harmonic transition-state theory on rev-vdW-DF2 gives the CH<sub>3</sub>CHCHC* → CH<sub>3</sub>CCHC* + H* step on the (101) face of Al/Cu-terminated θ-CuAl<sub>2</sub> (remark: this method missed its lab check on barriers; the surface itself rearranges) a lg(k<sub>fwd</sub>/s⁻¹) at 200 °C of 3.8, a lg(k<sub>fwd</sub>/s⁻¹) at 300 °C of 5.5, a lg(k<sub>fwd</sub>/s⁻¹) at 400 °C of 6.7 and a log10 of the reverse rate coefficient in s⁻¹ per surface site at 300 °C, for unit coverages of the reacting species of 4.7.
DFT (r2SCAN) gives S on N's site near the interface of Al2O3 on GaN(0001) (4.1 Å into the GaN from interface 1, the Ga face, (0001), of GaN against Al2O3) (remark: one site in one model; shallow levels aren't counted) a charge state stable throughout the band gap of GaN of 1 e.
RPBE//rev-vdW-DF2 gives WO<sub>2</sub>Cl<sub>2</sub>(ads) on Si-terminated t-WSi<sub>2</sub>(112) (I precoverage = 5.6 nm⁻²) (surface cell area 1.24 nm²) (remark: the same calculation in rev-vdW-DF2 missed its lab check on clean surfaces; the surface itself rearranges; the layer rearranges into a lower form than its reference; an adsorbed state may be short-lived; may include a further rebuilding of the surface) an adsorption energy, with more negative values meaning stronger binding of 1.46 eV.
LAK on r²SCAN geometries gives a Zn atom (bonded to 4 O; 3.47 Å from the defect) at interstitial H (charge -1; as H on metal; nearest metals In at 1.9 Å, Ga at 1.9 Å, Zn at 2.0 Å, Ga at 3.1 Å and Ga at 3.3 Å) in non-crystalline In–Ga–Zn oxide with [In]:[Ga]:[Zn] = 1:3:2 (remark: such values missed their lab check; a learned potential made the glass; usually not the lowest form at this charge) a ⁶⁷Zn NQCC (C_Q) of -17.8 MHz.
HISS predicts that interstitial O near the Si(001)/Si<sub>2</sub>N<sub>2</sub>O interface (depth of 4.4 Å in amorphous Si<sub>2</sub>N<sub>2</sub>O from interface 1, 2 Si neighbor(s) in charge state 0, 3 Si neighbor(s) in charge state -2) (remark: one site in one model; includes a wider rearrangement of the stack; not converged with the cell's size; the same calculation in HSE06 missed its lab check) has an effective electron correlation energy, U_eff, of the defect in charge state -1 of -2.34 eV.
rev-vdW-DF2 predicts that the reaction N2H4* → 2 NH2* on Ru(0001) precovered with 1.3 chd per nm² (1.59 nm² cell, chd: 1,3-cyclohexadiene) (remark: not checked against measurements; the search may have missed a lower arrangement of the layer) has an energy change of the surface reaction, each species adsorbed on its own of -1.77 eV.
DFT (r2SCAN) gives Sb on Ru's site in amorphous Ru80P20 (mean over sites) (remark: this method missed its lab check; a learned potential made the glass; some hops end in hardly any well; sites were chosen for an easy hop of the host's atom) an activation energy of the vacancy hop relative to that of Ru itself (difference in barriers minus vacancy binding) of -0.95 eV.
DD-RSH-CAM predicts that Bi-site Pd (Pd<sub>Bi</sub>) in rhombohedral Bi<sub>2</sub>Se<sub>3</sub> [R-3m] (remark: a charge may not be stable; this method missed its lab check) has a highest stable defect charge state of 1 e.
ωB97M-V//ωB97X-D3(BJ) gives gaseous PMe2(tBu) (name: (tert-butyl)dimethylphosphine) a P 3p character of the vertically ionized orbital of 66 %, a C 2p character of the vertically ionized orbital of 12 %, a P 3s character of the vertically ionized orbital of 12 %, a H 1s character of the vertically ionized orbital of 8 % and a √⟨r²⟩ of the orbital emptied upon vertical ionization of 1.7 Å.
RPBE gives a single Ti adatom at a close-packed step on the Rh(100) surface (remark: the same calculation in r2SCAN+rVV10 missed its lab check on barriers) an upper-terrace diffusion barrier (hopping) of 0.696 eV, an edge-diffusion activation barrier at the lower step edge (hop mechanism) of 0.645 eV, an E<sub>a</sub> for step descent by hopping (initial state at the upper step edge) of 1.191 eV, an Ehrlich–Schwoebel barrier for hopping (step-descent saddle energy minus terrace saddle energy) of 0.726 eV, a step-down diffusion barrier via atomic exchange, relative to the upper-edge site of 0.657 eV and an Ehrlich–Schwoebel barrier for exchange (step-descent saddle energy minus terrace saddle energy) of 0.191 eV.
DFT (r2SCAN) gives an O atom (bonded to 3 In and 1 Zn; 2.62 Å from the defect) at an O vacancy holding one H (charge -1; as H on metal; the missing O was bonded to 3 In and 1 Zn; nearest metals In at 1.8 Å, In at 2.2 Å, Zn at 2.2 Å, In at 2.3 Å and Zn at 3.7 Å) in non-crystalline In–Ga–Zn oxide with [In]:[Ga]:[Zn] = 2:1:2 (remark: not checked against measurements; a learned potential made the glass; it may ionize in a larger cell; metals trap two of the electrons, and in HSE06 such forms are almost never as stable as charge +1; without the cell's charged background, about 0.2 eV higher per unit of positive charge; with the core hole its sign may differ) an O 1s binding energy shift without final-state effects, relative to the O average in the defect-free film of -0.27 eV and a ΔE<sub>B</sub>(O 1s, initial state) with respect to the same site in the defect-free cell of 0.08 eV.
rev-vdW-DF2//r²SCAN+rVV10 predicts that the reaction Si2H6(g) → Si2H5* + H* (dissociative adsorption) at two top atoms that face each other across a trough (bare Si and bare Si) on otherwise H-covered Si(110) (1.25 nm² cell) (remark: r2SCAN+rVV10 missed its lab check on barriers; a barrierless path may exist) has a forward reaction barrier from the adsorbed state of 0.04 eV, a transition-state energy relative to the separated reactants of -0.23 eV, a reverse activation barrier E<sub>a</sub>(rev) of 2.22 eV and a max(E<sub>j</sub> − E<sub>i</sub>) over all states i and later states j of the reaction path of 0.04 eV.
DFT-PBEsol gives a lone Ti adatom on 1.5% biaxially compressed Mo(110) (remark: the same calculation in r2SCAN+rVV10 missed its lab check on metal adatoms) an energy change on adsorbing an isolated atom on the surface (negative if bound) of -5.627 eV.
ωB97M-V/SMD//B3LYP-D4 predicts that the aqueous cleavage of the Si-O bond of SiH(SiH3)2-OH (a cluster model of silicon) by water (helped by H3PO4) (3 additional explicit water molecules, 1 M etchant, associative mechanism) (remark: this method missed its lab check; in ωB97M-V/SMD it lies below a neighboring minimum, so is no barrier from that side) has a free energy of the second transition state (Si–O bond breaking and hydrogen transfer) with respect to the isolated reactants at 25 °C of 58.3 kJ/mol.
r²SCAN+rVV10 predicts that tricarbonyl(1,3-cyclohexadiene)ruthenium adsorbed on bare Cu2O(111) (coverage 0.81 per nm², reacted: split into RuC3O3 (on Cu and O) and C6H8 (on Cu), 4 Ru-C bonds opened) (remark: not checked against measurements; other products may be lower) has an E<sub>ads</sub> for reactive adsorption from the gas phase (negative if exothermic) of -1.89 eV.
RPBE//rev-vdW-DF2 gives an adlayer of atomic Ir on Ir(100) (1.19 nm² cell) (remark: not checked against measurements) a ΔE<sub>f</sub> per adsorbate at 0.8 nm^-2 vs. Ir(s), mean of 0.70 eV and a ΔE<sub>f</sub> per adsorbate at 13.4 nm^-2 vs. Ir(s), mean of -0.02 eV.
r²SCAN on HSE06 geometries gives the N–Cu complex (N<sub>O</sub>–Cu<sub>i</sub>) in sapphire (Al<sub>2</sub>O<sub>3</sub>) (charge -1, spin 1/2, about C1 symmetry, nucleus: O with 4 Al at 1.87 to 1.99 Å, 1.91 Å from the atom with the most spin) (remark: this charge is never the stable one; in a test radical the isotropic part was over 25% off the all-electron value) a ¹⁷O isotropic hyperfine coupling constant of -25.4 MHz and an axial component of the ¹⁷O hyperfine tensor, (A∥ − A<sub>iso</sub>)/2 of -1.92 MHz.
rev-vdW-DF2 gives niobium cluster containing 3 atoms on alpha-cristobalite SiO<sub>2</sub>(101), single silanol density 4.9 per nm² (unreacted adsorbed state) (remark: the same calculation in r2SCAN+rVV10 missed its lab check; may include a change of the surface itself; rests on an intact structure that is metastable against reacting with the surface) a total energy difference, heaped or upright configuration minus flat-lying configuration of 0.57 eV.
RPBE//rev-vdW-DF2 gives the reaction Si3H8* → SiH3SiH2* + SiH3* on Si-terminated IrSi(011) (axes b < a < c) precovered with 7.6 Si per nm² (surface cell area 1.57 nm²) a transition-state energy relative to the separately adsorbed products of 1.81 eV and a transition-state energy relative to the gas-phase reactant of 1.07 eV.
hybrid DFT (HSE06) predicts that a Si vacancy near the Si(001)/pseudomorphic Ge interface (2.1 Å into the Si from interface 1, at a site bonded to 4 Si, Fermi level at the VBM of Ge, against Si) (remark: one site in one model; a nearby site is lower; a lower state of another sort isn't counted; not checked against measurements) has a formation energy, charge state 0 of 3.95 eV.
optB86b-vdW on r²SCAN geometries predicts that Cd in solid solution in MoC [P-6m2] (chemical potentials bounded by the elemental phases or spontaneous vacancy formation, competing compounds not considered) (remark: the same calculation in r2SCAN missed its lab check; this route is in doubt) has an equilibrium activation energy for diffusion by the C vacancy mechanism, relative to its most stable site (Mo-rich limit) of 7.18 eV and an equilibrium activation energy for diffusion by the C vacancy mechanism, relative to its most stable site (C-rich limit) of 8.53 eV.
DFT (r2SCAN) gives CuBe [Pm-3m] (tensile loading in the [110] direction, uniaxial stress state) (remark: past the first instability in r2SCAN) a transverse strain ε<sub>⊥</sub> orthogonal to [001] and the load under an applied tensile strain of 7.5% of 1.2 %, a transverse strain ε<sub>⊥</sub> orthogonal to [001] and the load under an applied tensile strain of 10% of 1.5 %, a transverse strain ε<sub>⊥</sub> orthogonal to [001] and the load under an applied tensile strain of 12.5% of 1.8 %, a transverse strain ε<sub>⊥</sub> orthogonal to [001] and the load under an applied tensile strain of 15% of 2.0 %, a transverse strain ε<sub>⊥</sub> orthogonal to [001] and the load under an applied tensile strain of 17.5% of 2.1 % and a transverse strain ε<sub>⊥</sub> orthogonal to [001] and the load under an applied tensile strain of 20% of 2.2 %.
DFT (r2SCAN) predicts that a Ga atom (bonded to 4 O; 2.83 Å from the defect) at interstitial H (charge -1; as H on metal; nearest metals In at 1.8 Å, In at 2.1 Å, Ga at 2.7 Å, Ga at 2.8 Å and In at 3.2 Å) in amorphous In-Ga-Zn oxide (In:Ga:Zn = 2:3:1) (remark: not checked against measurements; a learned potential made the glass; the structure isn't a minimum in HSE06; usually not the lowest form at this charge; includes a lasting rearrangement of the glass; without the cell's charged background, about 0.2 eV higher per unit of positive charge; with the core hole its sign may differ) has a Ga 1s binding energy shift without final-state effects, relative to the Ga average in the defect-free film of 0.17 eV and a ΔE<sub>B</sub>(Ga 1s, initial state) with respect to the same site in the defect-free cell of -0.13 eV.
r²SCAN on HSE06 geometries predicts that the Si–vacancy complex (Si<sub>Hf</sub>–V<sub>O</sub>) in HfO<sub>2</sub> [Pca2<sub>1</sub>] (charge +1, spin 1/2, on the O site with 4 Hf at a mean 2.18 Å, about C1 symmetry, nucleus: Hf with 7 O at 2.06 to 2.24 Å, 3.77 Å from the atom with the most spin) (remark: the electron may be partly the host's own) has a Voronoi spin population of the atom of 0.005 electrons.